* monoclinic Sc3MnBC3 (space group Cm, No. 8): DFT (LDA) calculated band gap 0.00 eV
* BaPbRu2O6 (space group P4/nbm): DFT-PBE (remark: doubtful: it includes the strain energy of another functional's geometry) energy of formation -1.31 eV/atom
* Ta7TiC8 (space group Pmmm), +1.6% biaxial strain in the (001) plane: DFT-PBE density of states within about 0.4 eV of the Fermi level 0.320 states/eV per atom, energy relative to the unstrained cell 11.46 meV/atom, mean in-plane stress, positive in tension 10.16 GPa
* orthorhombic CoSBr (space group Pmmn, No. 59): DFT-PBE density of states at the Fermi level 0.267 states/eV per atom
* orthorhombic BaVO2S (space group Pmm2, No. 25), under uniaxial strain of +2.25% in the [010] direction: rev-vdW-DF2 net moment 0.17 μB/atom
* cubic SiTi (space group Fm-3m, No. 225), (001)-plane biaxial strain: -0.5%: DFT (LDA) lowest optical phonon at the zone centre (negative if imaginary) 417.0 cm⁻¹
* orthorhombic W2TeMoO12 (space group Pmmm, No. 47): DFT-PBEsol volume 13.7 Å³/atom
* Na2CoSnO4 (space group C2/m), +1% biaxial strain in the (001) plane: DFT-PBE net moment 0.38 μB/atom
* FeSe, two-dimensional (2D) nanosheet: DFT-PBEsol (remark: doubtful; without LO-TO splitting) top optical phonon 348 cm-1
* BaMg2P2 (space group P-3m1), +2.4% biaxial strain in the (10-10) plane, other dimensions held: DFT-PBE lowest optical phonon at the zone centre (negative if imaginary) 85.94 cm⁻¹
* AlB2-type ScB2, under uniaxial strain of -1.5% in the [1-100] direction: MACE-MPA-0 (machine-learned potential) energy relative to the unstrained cell 3.268 meV/atom, uniaxial stress, positive in tension -6.989 GPa
* orthorhombic AgBiI4 (space group Imma, No. 74), +3% [100]/[001] shear strain: DFT-PBE energy relative to the unstrained cell 0.459 meV/atom, shear stress 0.115 GPa